Simulation summary

Within DFT-HSE06, In2Al3As5 (I-4m2) (at 1 GPa) is found to have a calculated energy band gap of 1.77 eV.

CuIn2SnBi (P3m1, no. 156) was studied in DFT-PBEsol, where its lowest zone-center optical phonon frequency (negative if imaginary) equals 51.93 cm⁻¹.

Na6OTe2 (Fm-3m) was studied in MACE-MPA-0 (machine-learned potential) (remark: without LO-TO splitting), where its highest phonon wavenumber at q = 0 (without LO–TO splitting) equals 421 cm⁻¹.

zinc-blende magnesium selenide (+0.8% biaxial strain in the (001) plane) was studied in PET-OMat-S+D3(BJ) (machine-learned potential), where its volume per atom equals 26.0 Å3/atom.

Within DFT (LDA), Cs2HfBr4I2 (I4/mmm, no. 139) (remark: doubtful) is found to have an effective mass of electrons of 1.30 m0.

Within DFT-HSE06, SrGeNb2O8 (C2/m, no. 12) (-1% biaxial strain in the (001) plane) is found to have a lowest zone-center optical phonon frequency (negative if imaginary) of 64.56 cm⁻¹.

Sr3GeN3 (R-3, no. 148) was studied in DFT-PBEsol, where its isotropic shear modulus μ (Hill approximation) equals 41.21 GPa, its Hill-averaged Young's modulus equals 103.2 GPa, its c11 equals 131.3 GPa, its c12 equals 43.25 GPa and its c13 equals 43.09 GPa.

Within PET-OMAD-S (machine-learned potential), Sr2Mg2SiGe (P4mm, no. 99) (-2.25% uniaxial strain along [110]) is found to have a lowest zone-center optical phonon frequency (negative if imaginary) of 94.33 cm⁻¹.

Cu2In2SnSb (P-4m2) was studied in MACE-MPA-0 (machine-learned potential), where its compression modulus equals 55 GPa.

PdNiGe (P4/nmm, no. 129) was studied in DFT (LDA), where its E_f equals -0.52 eV atom⁻¹.

Within DFT-r2SCAN, HfAgSi (P-6m2) is found to have a N(E) within ~0.2 eV of E_F of 0.471 states/eV per atom, an avg. Fermi velocity v_F of 3.179 10⁵ m/s, an isotropically averaged Drude plasma energy of 2.921 eV, an intraband plasma frequency ω_p (E ∥ c) of 3.412 eV, a direction-averaged ρλ of 20.83 10⁻¹⁶ Ω m² and a basal-plane ρλ of 29.65 10⁻¹⁶ Ω m².

Within WC, SiSn (P-6m2, no. 187) (+2% biaxial strain in the (0001) plane) is found to have a ΔE vs. the undeformed cell of 9.021 meV atom⁻¹ and an average in-plane normal stress (+ tensile, − compressive) of 2.608 GPa.

Within DFT-PBEsol, SrCaO2 (P4/mmm, no. 123) (on the lattice of CaCdO2) (remark: without LO-TO splitting) is found to have a highest phonon wavenumber at q = 0 (without LO–TO splitting) of 467 cm⁻¹.

As measured, unstrained BN (h-BN, P63/mmc) has a band gap of 6.1 eV. hexagonal boron nitride (+2.4% uniaxial strain along [1-100]) was studied in GFN1-xTB (tight binding), where its calculated energy band gap equals 3.96 eV.

HfZr3SSe7 (P3m1, no. 156) was studied in TM, where its direction-averaged hole mass m_h (harmonic mean) equals 0.284 m0.

ZrHfNiSi3 (Amm2, no. 38) was studied in DFT-HSE06, where its N(E) within ~0.2 eV of E_F equals 0.406 states/eV per atom.

Within DFT-r2SCAN, Sr2SiF8 (C2/m, no. 12) is found to have a lowest zone-center optical phonon frequency (negative if imaginary) of 77.39 cm⁻¹.

AgZn2InO4 (I-42m, no. 121) (-1% uniaxial strain along [110]) was studied in PET-MAD-S 1.6 (machine-learned potential), where its lowest zone-center optical phonon frequency (negative if imaginary) equals 49.73 cm⁻¹.

SrAgSn (P6_3/mmc, no. 194) (on the lattice of BaAgSn) was studied in DFT-PBEsol, where its ρ × λ parallel to the c axis equals 18.74 10⁻¹⁶ Ω m².

Mg2AuAs (Fm-3m, no. 225) was studied in DFT-PBEsol, where its volume per atom equals 18.3 Å3/atom.

Within DFT-r2SCAN, Mg2RuGa (P6_3/mmc, no. 194) is found to have a lattice parameter a of 4.322 Å, a cell length c of 8.659 Å, a crystal density of 5.201 g/cm³ and a mean nearest-neighbour (NN) spacing of 2.680 Å.

Within DFT-PBEsol, SrCa3Se8 (P2, no. 3) is found to have an E_f of -1.30 eV atom⁻¹.

YScInN3 (P3m1, no. 156) (-0.75% biaxial strain in the (10-10) plane) was studied in DD-RSH-CAM, where its calculated energy band gap equals 2.32 eV.

Within HISS, CrZnAl2 (I-4m2, no. 119) (on the lattice of WZnAl2) (remark: without LO-TO splitting) is found to have a highest phonon wavenumber at q = 0 (without LO–TO splitting) of 337 cm⁻¹.